Simulation summary

vanadium-doped 2H-MoTe2 (P63/mmc) at a doping level of 5.4×10²⁰ atoms/cm³ (4.17% Mo-site substitution), bulk layered structure, periodically repeated neutral impurities, r2SCAN+rVV10 lattice of the pure host, spin-orbit coupling not included by TASK on r2SCAN+rVV10 geometries (remark: not checked against measurements) => spectral weight kept by the unfolded band (at the Fermi surface) 61 %, share of the band on V (at the Fermi surface) 13 %, share of the band on the replaced atom before doping (at the Fermi surface) 3.0 %
bulk ZnTe (F-43m) in which Cu substitutes for 6.25% of the Zn (N_Cu = 1.1×10²¹ cm⁻³), neutral dopant repeated periodically, cell clamped at the dopant-free r2SCAN+rVV10 lattice, SO coupling ignored by TASK on r2SCAN geometries (remark: not checked against measurements) => spectral weight kept by the unfolded band (at the Fermi surface) 63 %, share of the band on Cu (at the Fermi surface) 23 %, share of the band on the replaced atom before doping (at the Fermi surface) 1.1 %
MgZnO2, Pmc2₁ phase, with 6.25% of Mg replaced by In (1.3 × 10^21 cm^-3), non-SOC calculation, ordered alloy host at its undoped r2SCAN lattice constants, periodic neutral impurity array by TASK on r2SCAN geometries (remark: not checked against measurements) => spectral weight kept by the unfolded band (at the Fermi surface) 62 %, share of the band on In (at the Fermi surface) 22 %, share of the band on the replaced atom before doping (at the Fermi surface) 0.5 %
chlorine-doped 2H-WSe2 (P63/mmc) at a doping level of 5.0×10²⁰ atoms/cm³ (1.56% Se-site substitution), bulk layered structure, periodically repeated neutral impurities, r2SCAN+rVV10 lattice of the pure host, spin-orbit coupling not included by LAK on r2SCAN+rVV10 geometries (remark: not checked against measurements) => spectral weight kept by the unfolded band (at the Fermi surface) 71 %, share of the band on Cl (at the Fermi surface) 2.5 %, share of the band on the replaced atom before doping (at the Fermi surface) 0.4 %
bulk BAs (F-43m) in which Mg substitutes for 6.25% of the B (N_Mg = 2.3×10²¹ cm⁻³), non-SOC calculation, ordered array of neutral impurities, host at its undoped r2SCAN lattice constants by LAK on r2SCAN geometries (remark: not checked against measurements) => spectral weight kept by the unfolded band (at the Fermi surface) 54 %, share of the band on Mg (at the Fermi surface) 3.7 %, share of the band on the replaced atom before doping (at the Fermi surface) 2.8 %
CdTe (F-43m) with Cu on 6.25% of the Cd sites (9.0×10²⁰ cm⁻³), periodic array of neutral dopants, at the undoped r2SCAN+rVV10 lattice, no spin-orbit coupling by LAK on r2SCAN geometries (remark: not checked against measurements) => spectral weight kept by the unfolded band (at the Fermi surface) 64 %, share of the band on Cu (at the Fermi surface) 23 %, share of the band on the replaced atom before doping (at the Fermi surface) 1.1 %
bulk GaAs (F-43m) in which Sn substitutes for 6.25% of the As (N_Sn = 1.4×10²¹ cm⁻³), non-SOC calculation, ordered array of neutral impurities, host at its undoped r2SCAN lattice constants by HSE06 on r2SCAN geometries (remark: not checked against measurements) => spectral weight kept by the unfolded band (at the Fermi surface) 60 %, share of the band on Sn (at the Fermi surface) 18 %, share of the band on the replaced atom before doping (at the Fermi surface) 4.4 %
O-doped cubic BN (F-43m) with 6.25% of the N sites substituted (5.3×10²¹ cm⁻³), non-SOC calculation, ordered array of neutral impurities, host at its undoped r2SCAN lattice constants by TASK on r2SCAN geometries (remark: not checked against measurements) => spectral weight kept by the unfolded band (at the Fermi surface) 70 %, share of the band on O (at the Fermi surface) 8.5 %, share of the band on the replaced atom before doping (at the Fermi surface) 2.1 %
GaAs (F-43m) with Ca replacing 3.12% of the Ga atoms (6.9×10²⁰ cm⁻³), non-SOC calculation, ordered array of neutral impurities, host at its undoped r2SCAN lattice constants by TASK on r2SCAN geometries (remark: not checked against measurements) => spectral weight kept by the unfolded band (at the Fermi surface) 69 %, share of the band on Ca (at the Fermi surface) 3.7 %, share of the band on the replaced atom before doping (at the Fermi surface) 0.8 %